Within DFT-r2SCAN, Ti₃Ru₄Si(11-20) surface in R-3m is found to have a work function of 4.5 eV.